Calculated properties

| Crystal | System | Functional | Remark | Ca self-force constant along the softest principal axis [eV/Å²] | Middle eigenvalue of the on-site force-constant matrix of Ca [eV/Å²] | on-site force constant of Ca along the stiffest direction [eV/Å²] |
|---|---|---|---|---|---|---|
| zinc blende silicon carbide | calcium on the silicon site, +1 charge state with 3 unpaired e⁻ | PBEsol | from a small supercell, whose images affect the defect strongly | 11.0 | 11.1 | 11.1 |